PdAg2Al6 [Immm, orthorhombic] by r2SCAN -> Vzz(Pd) 0.79 ×10²¹ V/m², asymmetry parameter η of the Pd EFG tensor 0.75, Pd quadrupolar coupling constant CQ (absolute value) 12.7 MHz, highest ν_NQR(Pd) 3.49 MHz, Vzz(Ag) -0.65 ×10²¹ V/m², asymmetry parameter η of the Ag EFG tensor 0.02
SmPtGe2 [Immm] by r2SCAN -> average volume per atom 20 A^3/atom
Nb2VMo3 [P4/mmm, tetragonal] by r2SCAN -> minimum V–Mo interatomic distance 2.70 Å, minimum Nb–Mo interatomic distance 2.77 Å
TaNbGaC [P6_3mc, hexagonal] by r2SCAN -> single-crystal elastic constant C11 338 GPa, single-crystal elastic constant C12 102 GPa, single-crystal elastic constant C13 151 GPa, single-crystal elastic constant C33 311 GPa, single-crystal elastic constant C44 147 GPa
La3Ag2Au4 [C2/m, monoclinic] by r2SCAN -> ε″ (interband, 3 eV) 5.0, ε″ (interband, 5 eV) 6.9
Sr2EuFeO5 [Fmmm] by r2SCAN+U shifted to the HSE06 gap -> n(0) 2.11, ε_inf 4.44, index of refraction n for 589 nm light 2.47, long-wavelength birefringence 0.129, refractive-index anisotropy at 589 nm 0.478, direct-transition absorption onset at α = 1 × 10⁴ cm⁻¹ 2.20 eV
Sc2AgIn [P4/mmm] by r2SCAN -> mean Bader basin volume V_Bader of Sc 12.7 Å3, mean Bader basin volume V_Bader of Ag 28.5 Å3, mean Bader basin volume V_Bader of In 31.2 Å3
HfSeS [P2_1/m, monoclinic] by r2SCAN+rVV10 -> single-crystal elastic constant C44 10.2 GPa, single-crystal elastic constant C55 9.9 GPa, single-crystal elastic constant C66 55.1 GPa, single-crystal elastic constant C15 2.7 GPa, single-crystal elastic constant C25 -2.6 GPa, single-crystal elastic constant C35 0.9 GPa